| formula | space group | theory | result |
|---|---|---|---|
| Pt2Si3 | P63/mmc | DFT (r2SCAN) | mean Bader charge (Pt) -1.77 e; mean Bader charge (Si) 1.18 e |
| Nd2AuP3 | Pnma, No. 62 | DFT (r2SCAN) | mean Bader charge (Nd) 1.72 e; mean Bader charge (Au) -0.49 e; mean Bader charge (P) -0.98 e |
| Y4SnTeSe2 | P2/m, No. 10 | r²SCAN+rVV10 | mean Bader charge (Y) 1.69 e; mean Bader charge (Sn) -2.00 e; mean Bader charge (Te) -1.50 e; mean Bader charge (Se) -1.62 e |
| Fr2PtBi2 | Cmcm, No. 63 | r²SCAN+rVV10 | mean Bader charge (Fr) 0.70 e; mean Bader charge (Pt) -0.85 e; mean Bader charge (Bi) -0.27 e |
| Na2InCl5 | Cmcm, No. 63 | r²SCAN+rVV10 | mean Bader charge (Na) 0.89 e; mean Bader charge (In) 1.75 e; mean Bader charge (Cl) -0.70 e |
| InW4Se8 | F-43m, No. 216 | DFT (r2SCAN) | mean Bader charge (In) 1.11 e; mean Bader charge (W) 1.12 e; mean Bader charge (Se) -0.70 e |
| SrNiIrO6 | P312 | r²SCAN+U | mean Bader charge (Sr) 1.71 e; mean Bader charge (Ni) 1.57 e; mean Bader charge (Ir) 2.28 e; mean Bader charge (O) -0.93 e |
| Pt2IrS6 | C2/m, No. 12 | r²SCAN+rVV10 | mean Bader charge (Pt) 0.52 e; mean Bader charge (Ir) 0.65 e; mean Bader charge (S) -0.28 e |
| NaLiThS3 | P21/m | DFT (r2SCAN) | mean Bader charge (Na) 0.86 e; mean Bader charge (Li) 0.91 e; mean Bader charge (Th) 2.36 e; mean Bader charge (S) -1.38 e |
| SrAg2GaGe | Imm2, No. 44 | DFT (r2SCAN) | mean Bader charge (Sr) 1.41 e; mean Bader charge (Ag) -0.41 e; mean Bader charge (Ga) 0.04 e; mean Bader charge (Ge) -0.64 e |
| Nb3Mn8Ru | P3m1, No. 156 | DFT (r2SCAN) | mean Bader charge (Nb) 0.73 e; mean Bader charge (Mn) -0.16 e; mean Bader charge (Ru) -0.91 e |
| Y6AuC3 | P21/m, No. 11 | DFT (r2SCAN) | mean Bader charge (Y) 1.57 e; mean Bader charge (Au) -2.15 e; mean Bader charge (C) -2.42 e |